Simulation summary

Calculations on the band of the W-O stretch of OH bonded to Ga and W (one mode per cell) at the reacting site after the step O-WF5* + H2O → O-WF4(OH)* + HF (earlier: WF6 binds at O-H and loses F as HF) on amorphous InGaZnO$_4$ with 6.9 OH/nm² (A$_{cell}$ = 1.2 nm²) with DFT (PBEsol) (remark: such values missed their lab check in r2SCAN+rVV10; one small patch, and a learned potential made the glass; the product may have lower forms) yield a harmonic wavenumber of 409 cm-1. Calculations on an Al$_\text{Si}$-F$_\text{O}$ pair in zircon-type hafnium orthosilicate (charge +1, spin 1/2, about C1 symmetry, nucleus: O with 1 Al at 1.79 Å and 2 Hf at 2.20 to 2.36 Å, with the most spin) with hybrid DFT (HSE06) yield a principal ¹⁷O hyperfine value (smallest in size) of 75.5 MHz, a principal ¹⁷O hyperfine value (middle in size) of 77.5 MHz, a principal ¹⁷O hyperfine value (largest in size) of -295 MHz and a core-polarization part of the isotropic ¹⁷O hyperfine coupling of 104 MHz. Calculations on a Zn atom (bonded to 4 O at 1.89 to 2.41 Å) in amorphous Ga-Zn oxide (Ga:Zn = 2:1) (defect-free, quenched sample 7) with DFT (r2SCAN) (remark: such values missed their lab check; a learned potential made the glass) yield a quadrupole coupling C_Q of ⁶⁷Zn of 34.8 MHz and a field-gradient asymmetry η of 0.74. Calculations on a Ge$_\text{Ga}$-Sc$_\text{Ga}$ pair in wurtzite gallium(III) nitride (charge +1, atom: Ge with 4 N at 1.86 to 1.89 Å, part of the defect) with r2SCAN ΔSCF (remark: such values missed their lab check) yield a core-level Ge 2p binding-energy shift (relative to Ge on Ga's site at charge +1) of -0.07 eV, an initial-state part of the Ge 2p shift (relative to Ge on Ga's site at charge +1) of -0.07 eV and a final-state (screening) part of the Ge 2p shift (relative to Ge on Ga's site at charge +1) of 0.00 eV. Calculations on a Ga atom (neighbours O at 1.86, 1.90, 1.92, 1.97 and 1.99 Å; nearest metal Ga at 2.95 Å; 3.68 Å from the defect) at an O vacancy holding one H (charge 0; as H on metal; the missing O was bonded to 3 Ga; nearest metals Ga at 1.9 Å, Ga at 2.2 Å, Ga at 2.3 Å, Ga at 3.0 Å and Ga at 3.5 Å) in a-Ga$_2$O$_3$ with LAK on r2SCAN geometries (remark: a learned potential made the glass; this form is never the stable one in HSE06) yield a net s spin on the atom (in its PAW sphere) of 0.002 electrons, a net p spin on the atom (in its PAW sphere) of 0.002 electrons and a net d spin on the atom (in its PAW sphere) of 0.001 electrons. With ωB97M-V/SMD//B3LYP-D4 with no outer waters, we obtain for aqueous-phase [WO$_2$(C$_4$H$_4$O$_5$)(OH)]− (distorted octahedral, singlet, ligand bound by 1 alcohol O and 2 carboxyl O, protonated at carboxyl O; ligand, in any protonation state: L-malate) a Wiberg bond order from W to the ligand's alcohol O of 0.72, a lowest Wiberg bond order from W to the ligand's carboxyl O of 0.13, a highest Wiberg bond order from W to the ligand's carboxyl O of 0.34, a lowest Wiberg bond order from W to oxo of 1.59, a highest Wiberg bond order from W to oxo of 1.62 and a Wiberg bond order from W to hydroxide of 0.78. With HSE06 (partly with r2SCAN force constants) + T-matrix and Boltzmann transport, we obtain for the As$_\text{O}$ defect in m-zirconium dioxide (3-fold O site, q = +5, relaxed to an off-site As_i–V_O-like geometry, no phonon–carrier scattering, defect density 1e20 cm⁻³, isotropic average) (remark: the same calculation in r2SCAN missed its lab check on dopants that give free carriers; the defect's scattering is probably a little low; the host's anharmonic force constants fit less well than usual) a lattice thermal conductivity at 300 K (free paths limited by boundaries to 20 nm) of 3.91 W/(m K), a lattice thermal conductivity at 300 K (free paths limited by boundaries to 100 nm) of 5.17 W/(m K) and a lattice thermal conductivity at 300 K (free paths limited by boundaries to 1000 nm) of 6.56 W/(m K). Calculations on the band of the bend of OH bonded to two Hf (the highest in wavenumber of 7 such; one mode per cell) at the reacting site before the step O-H* + O-Hf(OH)3* → (O)2Hf(OH)2* + H2O (earlier: HfCl4 binds at O-H and loses Cl as HCl, then H2O replaces the grafted group's Cl with OH, releasing HCl (three times)) on hydroxylated monoclinic HfO2(-111), with 2.3 terminal OH and 2.3 bridging OH per nm² (1.3 nm² cell) with rev-vdW-DF2 (remark: such values missed their lab check in r2SCAN+rVV10) yield a harmonic wavenumber of 1086 cm-1. With ωB97M-V/SMD//B3LYP-D4 with 12 explicit outer waters and a learned potential's vibrations, we obtain for the aqueous conversion of [WO2(C2H2O3)(OH)2]²⁻ (octahedral, singlet, ligand bound by 1 alcohol O and 1 carboxyl O) to [WO3(C2H2O3)]²⁻ (trigonal bipyramidal, singlet, ligand bound by 1 alcohol O and 1 carboxyl O) (balanced by liquid water; ligand, in any protonation state: glycolate) (remark: not checked against measurements; unsure by about 10 kJ/mol) a standard Gibbs energy change at 25 °C of 13.0 kJ/mol. With hybrid DFT (HSE06), we obtain for interstitial Mg in BiSbTe3 in P2/m (an ordered alloy) a distance from the Mg atom to its nearest neighbour, Te (charge +2) of 2.92 Å. Calculations on interstitial Be in Ni2Si in Pnma with DFT (r2SCAN) (remark: not checked against measurements) yield a solution energy (against bulk Be) of 2.19 eV. With r2SCAN+rVV10, we obtain for a single Co atom adsorbed on Ag(100) a distance to the nearest Ag atom (at its lowest site) of 2.58 Å, a height above the clean surface's outermost atom (at its lowest site) of 1.52 Å, a Bader charge (at its lowest site) of 0.22 e and a magnitude of its Hirshfeld spin moment (at its lowest site) of 2.13 μB. Calculations on a shorted capacitor of polar (Pca21) ZrO2 (001) between Ti-ended TiN(111) electrodes (8 cation planes thick, rock-salt TiN strained to fit the film, abrupt single-domain model, polarization counted from cubic fluorite, with 1/2 O added for each outermost cation at its top interface, polarized away from the top interface) with PBEsol on r2SCAN+rVV10 geometries (remark: the same calculation in HSE06 missed its lab check; a band edge is near the Fermi level in r2SCAN+rVV10, so carriers may spill into the film; electrons in the film probably pin an interface's barrier) yield an electron barrier (interface that the polarization points away from) of 0.48 eV, an electron barrier (interface that the polarization points toward) of 0.24 eV, a hole barrier (interface that the polarization points away from) of 3.38 eV and a hole barrier (interface that the polarization points toward) of 3.62 eV. Calculations on the reaction Mg-O-H* + InMe3 → Mg-O-InMe2* + CH4 (next cycle's ligand exchange; following O-H* + MgCp2 → O-Mg(C5H5)* + CpH and then O-Mg(C5H5)* + H2O → O-Mg(OH)* + CpH; the grafted Mg is bonded to two O and one OH of the surface) on (101) surface of α-cristobalite SiO$_2$ with 4.9 Q³ silanols per nm² (lateral cell size 1.63 nm²) with r2SCAN+rVV10 (remark: the reference surface relaxed to a lower form; the starting fragment isn't quite the equation's) yield a H-C distance at the transition state (a bond that the reaction forms) of 1.41 Å, a In-O distance at the transition state (a bond that the reaction forms) of 3.12 Å, a O-H distance at the transition state (a bond that the reaction breaks) of 1.23 Å, a In-C distance at the transition state (a bond that the reaction breaks) of 2.41 Å and a lower bound on the transition state's imaginary frequency of 933 cm-1. With r2SCAN+rVV10, we obtain for the clean TaC(100) surface with an adsorbed Fe_3 cluster (lowest-energy 2D structure, lying flat) a shortest Fe-Fe distance within the cluster of 2.33 Å, a shortest distance to a surface C atom of 1.84 Å, a net Bader charge on the cluster of 0.38 e, a net Hirshfeld spin moment on the cluster of 9.1 μB and an adhesion energy against the free cluster frozen in this shape (positive if bound) of 7.48 eV. Calculations on Be on C's site next to Be on C's site in C in Fd-3m (charge 0, spin 1, about C3v symmetry, nucleus: C with 3 C at 1.50 to 1.57 Å and 1 Be at 1.60 Å, 2.99 Å from the atom with the most spin, mean of 3 alike) with hybrid DFT (HSE06) yield a principal ¹³C hyperfine value (smallest in size) of 6.24 MHz, a principal ¹³C hyperfine value (middle in size) of 6.27 MHz, a principal ¹³C hyperfine value (largest in size) of 20.5 MHz and a core-polarization part of the isotropic ¹³C hyperfine coupling of -5.40 MHz.